Computed values

compound; symmetry; case; theory; remark; result
ordered Hf0.5Zr0.5O2; Pc; La_Zr center, net spin 3 μB at charge +2 and 2 μB at charge +1; hybrid DFT (HSE06); "the same atoms are lower as another defect; the spin is unsure; the host itself traps this carrier about as well"; "double donor level (2+/+) above E_v 0.47 eV; double donor level (2+/+) below E_c 5.15 eV"
β-Ga2O3; -; Mg_Ga–Hf_Ga center, in its lowest form at each charge; HSEsol; not checked against measurements; "donor level (+/0) above E_v 0.41 eV; ∂(ε(+1/0) − E_VBM)/∂P -7 meV/GPa; d[E_C − ε(+1/0)]/dP 51 meV/GPa"
Aurivillius-phase SrBi2Ta2O9; Cmc21; Au on Bi's site; r2SCAN with HSE06 band edges; "spin-orbit coupling matters here, and is left out; less sure for a partly filled d or f shell; the host's gap is unsure"; "transition level (0/2−) above E_v 2.57 eV; transition level (0/2−) below E_c 1.20 eV"
MgZnO2; Pmc21; Mn on Mg's site, an ordered alloy; hybrid DFT (HSE06); "less sure for a partly filled d or f shell; the host's gap may be too narrow; this method missed its lab check"; "double donor level (2+/+) above E_v 0.58 eV; double donor level (2+/+) below E_c 3.28 eV; donor level (+/0) above E_v 1.67 eV; donor level (+/0) below E_c 2.20 eV"
alpha-NbO2; I41/a; interstitial Li; hybrid DFT (HSE06); "a lower state may be missing; a less sure level; may be too deep; may be too shallow; this method missed its lab check"; "donor level (+/0) above E_v 1.33 eV; donor level (+/0) below E_c 0.17 eV"
Ge; -; V_Ge–In_Ge center, net spin 1 μB at charge 0 and 0 μB at charge -1; hybrid DFT (HSE06); "it has rearranged away from the named sites; a lower electronic state was found; the spin is unsure; depends on the cell's size"; "acceptor level (0/−) above E_v 0.13 eV; acceptor level (0/−) below E_c 0.66 eV"
YAl3N4; Cm; Re_Y center, an ordered alloy; r2SCAN with HSE06 band edges; "spin-orbit coupling matters here, and is left out; less sure for a partly filled d or f shell; the host's gap may be too narrow"; "double donor level (2+/+) above E_v 1.96 eV; double donor level (2+/+) below E_c 1.75 eV; donor level (+/0) above E_v 2.81 eV; donor level (+/0) below E_c 0.90 eV"
baddeleyite-type HfO2; -; Nb_Hf center, in its lowest form at each charge; DD-r2SCAN; not checked against measurements; "acceptor level (0/−) above E_v 4.91 eV; ∂(ε(0/-1) − E_VBM)/∂P 28 meV/GPa; d[E_C − ε(0/-1)]/dP -20 meV/GPa"
rhombohedral Bi2Te3; R-3m; Ar_i center; hybrid DFT (HSE06); "a lower state may be missing; spin-orbit coupling matters here, and is left out; the carriers may be the host's own; a charge may not be stable; this method missed its lab check"; "transition level (2+/0) above E_v 0.08 eV; transition level (2+/0) below E_c 0.78 eV"
YAG (Y3Al5O12); -; Nb_Y center; G₀W₀@r2SCAN + r2SCAN relaxation energies; "less sure for a partly filled d or f shell; the host's gap may be too narrow; not converged with the cell's size; not checked against measurements"; double donor level (2+/+) above E_v 3.11 eV
α-Al2O3; -; vanadium at the Al position, in its lowest form at each charge; hybrid DFT (HSE06); not checked against measurements; "acceptor level (0/−) above E_v 5.11 eV; ∂(ε(0/-1) − E_VBM)/∂P 18 meV/GPa; d[E_C − ε(0/-1)]/dP 33 meV/GPa"
interstitial Ni in amorphous La2Si2O7; -; mean over cells' lowest sites; HSE06 on r2SCAN geometries; "not checked against measurements; a learned potential made the glass"; "triple donor level (3+/2+) above E_v 0.83 eV; double donor level (2+/+) above E_v 2.86 eV; donor level (+/0) above E_v 4.37 eV; acceptor level (0/−) above E_v 4.69 eV"
substrate-free 1L 2H-MoSe2 with one Fe adatom; -; -; rev-vdW-DF2; such values missed their lab check; "donor level (+/0) above E_v 0.39 eV; donor level (+/0) below E_c 1.10 eV; Fermi-level position of the +1/0 charge-state transition, with the vacuum level as zero -5.14 eV"
diamond cubic Si; Fd-3m; Au on Si's site next to interstitial Na, in its lowest form at each charge; DFT (r2SCAN); the spin is unsure; "donor level (+/0) above E_v 0.16 eV; ∂(ε(+1/0) − E_VBM)/∂P -5 meV/GPa; d[E_C − ε(+1/0)]/dP -13 meV/GPa"
4H-SiC; -; H_i–Si_C center, on the quasi-cubic site of C, net spin 1 μB at charge 0 and 0 μB at charge -1, in a metastable form at charge 0; DD-r2SCAN; one charge is never the lowest (negative U); "acceptor level (0/−) above E_v 1.62 eV; acceptor level (0/−) below E_c 1.89 eV"
WO3; P2_1/c; Pd_i center; r2SCAN with HSE06 band edges; "a lower state may be missing; less sure for a partly filled d or f shell; the host's gap is unsure"; "double donor level (2+/+) above E_v 2.31 eV; double donor level (2+/+) below E_c 0.79 eV"